Task: estimate the r2SCAN result for an O atom (bonded to 4 In; 3.35 Å from the defect) at an O vacancy holding one H (charge -1; as H on metal; the missing O was bonded to 3 In; nearest metals In at 2.1 Å, In at 2.2 Å, In at 2.3 Å, In at 2.6 Å and In at 3.6 Å) in amorphous InGaZnO_x (In/Ga/Zn molar ratio 10/1/1) (remark: not checked against measurements; a learned potential made the glass; it may ionize in a larger cell; metals trap two of the electrons, and in HSE06 such forms are almost never as stable as charge +1; without the cell's charged background, about 0.2 eV higher per unit of positive charge; with the core hole its sign may differ).
Answer: initial-state O 1s core-level shift (CLS) from the mean O binding energy in the defect-free film 0.07 eV and O 1s binding energy shift without final-state effects, relative to the same atom in the absence of the defect -0.06 eV

Q: What does r2SCAN-D4//ωB97X-D3(BJ) give for the gas-phase EI fragmentation HOI + e⁻ → [OH]⁺ + I + 2e⁻ (remark: not checked against measurements)?
A: The 0 K thermochemical threshold energy is 14.93 eV.

Task: estimate the RPBE-D3//r2SCAN+rVV10 result for Zr(NMe2)4 adsorbed on Ge(100)-(2×1), with one H on each dimer atom (adsorbed without dissociation, 0.78/nm²) (remark: not checked against measurements).
Answer: Ead (negative values indicate attraction to the surface) -0.65 eV

Q: What does optB88-vdW//rev-vdW-DF2 give for the reaction Ti(CH3CH(CH3)OH)(CH3CH(CH3)O)(NH)* → Ti(CH3CH(CH3)O)(NH)* + CH3CH(CH3)OH* on N/Ti-terminated TiN(100) (remark: this method puts whole depositions too far uphill)?
A: The ΔEr (each adsorbed species calculated separately) is 0.22 eV.

Q: What does RPBE//rev-vdW-DF2 give for the elementary step CH₂C(C)O* + O* → CHC(C)O* + OH* on Rh(211)?
A: The Ea relative to separately adsorbed reactants is 1.95 eV.

Q: What does r2SCAN molecular dynamics give for the Si recoil in Si (elemental silicon) (Fd-3m, #227) (144-atom simulation box at 0 K, one trajectory at recoil energy 13.1 eV, 4 bonded Si neighbours, knock-on along [-0.46 -1 -0.53] at 60° to the direction towards one of them, Si atom 4.4 Å forward along the recoil axis and 0.8 Å off it)?
A: The kinetic energy of the primary knock-on atom at 37.62 fs is 3.10 eV and the kinetic energy of the primary knock-on atom at 55.17 fs is 1.54 eV.

Task: estimate the ωB97M-V/SMD//B3LYP-D4 with 12 explicit outer waters and a learned potential's vibrations result for the aqueous conversion of [InBr(H2O)5]²⁺ (octahedral, singlet) to [InBr(H2O)6]²⁺ (pentagonal bipyramidal, singlet) (atom balance closed with H2O(liq)) (remark: not checked against measurements; unsure by about 10 kJ/mol).
Answer: standard Gibbs energy change at 25 °C 19.0 kJ mol⁻¹

Q: What does r2SCAN + a wind-force scattering model give for the jump of one solute Pd atom into a neighboring Au vacancy in Au (Fm-3m) (2.92 Å jump with fractional vector 0, 0.5, 0.5) (remark: this method missed its lab check)?
A: The electron-wind parameter K = ρZ_wind for I ∥ jump vector, counted negative when the wind drives the atom along the electron flow is -62 μΩ·cm.

Task: estimate the HSE06 on r2SCAN geometries result for 3C-SiC (F-43m) with As on 1.56% of the C sites (7.6×10²⁰ cm⁻³) (periodic array of neutral dopants, at the undoped r2SCAN lattice, no spin-orbit coupling) (remark: not checked against measurements; the Fermi level is uncertain).
Answer: Fermi energy EF above the conduction-band minimum (CBM) 0.406 eV

Q: What does PBE0-D3(BJ)/SMD//B3LYP-D4 with 12 explicit outer waters give for the aqueous complexation reaction [Ni(H₂O)₆]2+ + CH₄N₂S = [Ni(CH₄N₂S)(H₂O)₅]2+ + H₂O (ligand, in any protonation state: thiourea) (remark: the same calculation in ωB97M-V/SMD missed its lab check; the method's mean absolute error on like measurements is 2.2 log units; a structure keeps a stray imaginary mode)?
A: The log K for binding at 25 °C is 2.8.

Task: estimate the r2SCAN+rVV10 result for a single CH₄ molecule on a free-standing nanoporous h-BN monolayer (one N and its three nearest neighbours removed, 6 pore-edge atoms substituted by O) (at the transition state for permeation).
Answer: 13th highest harmonic vibrational frequency of the guest with the sheet fixed 320 1/cm, 14th highest harmonic vibrational frequency of the guest with the sheet fixed 140 1/cm and wavenumber of the imaginary mode along the path with the sheet atoms held in place 186 1/cm

Task: estimate the r2SCAN+rVV10 result for the reaction AsH3(g) + H* → AsH2* + H2(g) (exchange with a surface group; the two bonds swap partners) at a surface Ge atom next to Si on H-terminated Si(001)-(2×1) (periodic surface cell, 2.36 nm²).
Answer: zero-point energy correction to the activation energy from the adsorbed state -0.06 eV, zero-point vibrational contribution to the energy of the activated complex, relative to the separated reactants -0.03 eV, change in zero-point energy on adsorption, before reaction 0.03 eV and ZPE(separated products) − ZPE(separated reactants) -0.09 eV